Calculated properties

Calculations on Sc5VRu6 in Cmmm with DFT-r2SCAN yield a minimum vanadium–ruthenium bond distance d_min of 2.63 angstrom and a minimum scandium–ruthenium bond distance d_min of 2.68 angstrom.

With r2SCAN+U, we obtain for Ca2GaMoO6 in P21/c a minimum molybdenum–oxygen bond distance d_min of 1.91 angstrom, a minimum gallium–oxygen bond distance d_min of 1.96 angstrom and a minimum calcium–oxygen bond distance d_min of 2.32 angstrom.

Calculations on Pd4Pt4Te in I4/mmm, No. 139 with DFT-r2SCAN yield a nearest-neighbour Pt–Pt distance of 2.78 angstrom, a nearest-neighbour Pd–Pd distance of 2.80 angstrom and a minimum palladium–tellurium bond distance d_min of 2.82 angstrom.

Calculations on Mg2Rh3In2 in R-3m, No. 166 with DFT-r2SCAN yield a minimum magnesium–rhodium bond distance d_min of 2.66 angstrom and a minimum rhodium–indium bond distance d_min of 2.66 angstrom.

With r2SCAN+rVV10, we obtain for Rb4Cd3SnBr12 in Im-3m a minimum cadmium–bromine bond distance d_min of 2.69 angstrom, a minimum tin–bromine bond distance d_min of 2.84 angstrom and a minimum rubidium–bromine bond distance d_min of 3.91 angstrom.

Calculations on C14H18Cl2N6O6 in P-1, No. 2 with r2SCAN+rVV10 yield a minimum hydrogen–nitrogen bond distance d_min of 1.01 angstrom, a minimum hydrogen–oxygen bond distance d_min of 1.03 angstrom, a minimum carbon–hydrogen bond distance d_min of 1.08 angstrom, a minimum carbon–oxygen bond distance d_min of 1.23 angstrom, a minimum carbon–nitrogen bond distance d_min of 1.32 angstrom and a minimum carbon–chlorine bond distance d_min of 1.74 angstrom.

With DFT-r2SCAN, we obtain for Y4Ag2InGa in R-3m a minimum yttrium–gallium bond distance d_min of 3.05 angstrom, a minimum yttrium–silver bond distance d_min of 3.10 angstrom and a minimum yttrium–indium bond distance d_min of 3.20 angstrom.

Calculations on LiLa2Pt4Si3 in P-4m2, No. 115 with DFT-r2SCAN yield a minimum platinum–silicon bond distance d_min of 2.41 angstrom, a minimum lithium–platinum bond distance d_min of 2.49 angstrom and a minimum lanthanum–platinum bond distance d_min of 3.23 angstrom.

With DFT-r2SCAN, we obtain for Sc4PdCu2Ag in R-3m, No. 166 a minimum scandium–palladium bond distance d_min of 2.79 angstrom, a minimum scandium–copper bond distance d_min of 2.82 angstrom and a minimum scandium–silver bond distance d_min of 2.88 angstrom.

Calculations on Rb3K2AgBr6 in C2/m, No. 12 with r2SCAN+rVV10 yield a minimum silver–bromine bond distance d_min of 2.99 angstrom, a minimum potassium–bromine bond distance d_min of 3.23 angstrom and a minimum rubidium–bromine bond distance d_min of 3.33 angstrom.

Calculations on SrTe3 in Pnma, No. 62 with r2SCAN+rVV10 yield a nearest-neighbour Te–Te distance of 2.81 angstrom and a minimum strontium–tellurium bond distance d_min of 3.34 angstrom.

Calculations on La2NiPt3Sn4 in P-4m2, No. 115 with DFT-r2SCAN yield a minimum nickel–tin bond distance d_min of 2.62 angstrom, a minimum platinum–tin bond distance d_min of 2.62 angstrom and a minimum lanthanum–nickel bond distance d_min of 3.43 angstrom.